crystal, space group, system, method, remark, result, experiment
WMoSTe₃, "Cm, no. 8", "antimony-on-tellurium substitution (site 1 of 3), 1 in 12", r²SCAN+rVV10, "doubtful: the moment doesn't fit the electron count, so bands are partly filled on this k-mesh", total spin magnetic moment of the cell 0.578 μB; highest spin magnetic moment among all atomic sites 0.107 μB, -
Pd2B, Pnnm, "(010) surface, 12.7 Å film", r2SCAN meta-GGA, -, average nearest-neighbor distance 2.091 Å; film thickness (nucleus to nucleus) 11.47 Å; shortest nearest-neighbor distance 2.055 Å, -
Sn2TiO4, P42/mbc, "W substituting for Ti, 1 in 4", r²SCAN+D3(BJ), doubtful, total spin magnetic moment of the cell 0.500 μB; highest spin magnetic moment among all atomic sites 0.190 μB, -
Hf₂C, "R-3m, no. 166", -, r2SCAN meta-GGA, -, average volume per atom 16.3 Å3/atom, -
Ca3PdGa3Ge2, P-62m, "(10-10) surface, 17.9 Å film", DFT (PBEsol), -, workfunction 3.11 eV, -
LaRhNiGa₂, "P4/nmm, no. 129", "(100) surface plane, 8.5 Å film", DFT-LDA, -, density of states within about 0.2 eV of the Fermi energy 0.763 states/eV per atom, -
Ta₃NbPt₄Si₄, "Pm, no. 6", -, DFT (PBEsol), -, "density of states within about 0.4 eV of the Fermi energy 0.534 states/eV per atom; energy of mixing ΔE_mix (reference states: NbPtSi and TaPtSi, both in space group Pnma) -1.424 meV/atom", -
ordered Zr₀.₂Ti₀.₈, "C2/m, no. 12", -, r2SCAN meta-GGA, -, density of states within about 0.4 eV of the Fermi energy 1.453 states/eV per atom, -
Y3PAs2, Immm, -, r²SCAN-L, -, calculated bandgap energy 0.00 eV, -
CdHgSSe, "P3m1, no. 156", "phosphorus-on-sulfur substitution (next to 4 Cd), 1 in 9", r2SCAN meta-GGA, -, ΔE_sub 2.49 eV, -
Ti₅Se₄, "I4/m, no. 87", "tungsten-on-titanium substitution (7-fold site), 1 in 15", r2SCAN meta-GGA, -, unit cell dimension a 9.670 Å; cell length c 3.473 Å; average of the 7 shortest interatomic distances from the doping site 2.663 Å; change in cell volume per atom -0.884 %, -
CaN₆, "Fddd, no. 70", -, r2SCAN meta-GGA, -, K0 52 GPa, bulk modulus 31 GPa
Al₂MoW₄, "R-3m, no. 166", -, DFT (PBEsol), -, average volume per atom 15.4 Å3/atom, -
In8Te3Se4S, Pm, -, HSE06+D3(BJ), -, calculated width of the largest electronic gap close to EF 1.032 eV; calculated energy gap between occupied and unoccupied states 1.032 eV, -
ZrPbO₄, "I4₁/a, no. 88", "(110) surface plane, 5.5 Å film", HSE06 hybrid DFT, -, E_vac − E_VBM 6.82 eV, -
Nb₂WReSe₈, "Pmm2, no. 25", "tantalum-on-rhenium substitution, 1 in 4", HSE06+D3(BJ), -, ΔE_sub -3.66 eV, -
Ti₃Sn₁₂S₁₅P₂Se₁₃, "Cm, no. 8", close pair, r²SCAN+D3(BJ), -, pair binding energy (negative = bound) -0.308 eV, -
Sc₄Cu₂ZnAl, "R-3m, no. 166", "neutral copper vacancy, 32-atom cell, from the pure elements", N12, doubtful: it includes the strain energy of another functional's geometry, E_f 1.28 eV, -
KZn4P3, R-3m, "S substituting for P (6-fold site), 1 in 12", DFT (PBEsol), -, ΔE_sub -0.22 eV, -
Sc3GeS2, P-3m1, "(11-20) surface, 5.6 Å film", DFT (PBEsol), -, density of states within about 0.2 eV of the Fermi energy 0.781 states/eV per atom, -
La2RhBi4, P-4m2, -, HISS, -, density of states within about 0.4 eV of the Fermi energy 0.500 states/eV per atom, -
TlGeSbBr6, P312, -, r2SCAN meta-GGA, -, unit cell dimension a 7.218 Å; cell length c 7.256 Å, -
RhIn₄, "P4/mmm, no. 123", "(001) surface plane, 12.0 Å film", PET-MAD-S 1.6 (machine-learned potential), -, E_surf 0.64 J/m², -
Ag₂Al, "C2/c, no. 15", "(110) surface plane, 8.2 Å film", HSE06 hybrid DFT, doubtful: a label or description may not fit the structure that was computed, density of states within about 0.2 eV of the Fermi energy 0.208 states/eV per atom, -
ZrIrP, "P-62m, no. 189", "(10-10) surface plane, 11.0 Å film", r2SCAN meta-GGA, -, workfunction 3.20 eV, -
IrRhCoAl₃, "Pmm2, no. 25", "neutral iridium vacancy (next to 8 Al, 2 Co and 4 Ir), 48-atom cell, from the pure elements", r2SCAN meta-GGA, doubtful: it includes the strain energy of another functional's geometry, E_f 1.77 eV, -
Mn₂FeAs, "F-43m, no. 216", "(110) surface plane, 6.0 Å film", HSE06 hybrid DFT, -, calculated bandgap energy 0.00 eV, -
Pt3SeS5, -, "Cu substituting for Pt (next to 6 S) in a sheet, 1 in 9", DFT (PBEsol), doubtful, workfunction 5.44 eV, -
NbNiAl₂, "P4/mmm, no. 123", "(110) surface plane, 4.0 Å film", r²SCAN+rVV10, -, workfunction 4.45 eV, -
MnIr₂Al₃, "P4/mmm, no. 123", "(110) surface plane, 8.3 Å film", HSE12, -, density of states within about 0.2 eV of the Fermi energy 0.311 states/eV per atom; spin polarization near EF -21.40 %; highest spin magnetic moment among all atomic sites 4.481 μB, -
CaAgCu4, F-43m, "neutral Cu-on-Ag antisite, 24-atom cell, from the pure elements", DFT (PBEsol), -, E_f 0.54 eV, -
La₆SiP₂S₃, "C2/m, no. 12", "neutral phosphorus vacancy, 36-atom cell, from the pure elements", PET-MAD-S 1.6 (machine-learned potential), -, E_f 4.36 eV, -